Calculated properties

Calculations on As substituting for Se (site 1 of 3) in NbMoSe3Te (P3m1) (1 in 12) with LAK (remark: doubtful: the cells may differ in a second way, such as a distortion that only some of them made, so their differences needn't come from the stated change) yield a density of states N(E) averaged over approximately EF ± 0.4 eV of 0.469 states/eV per atom.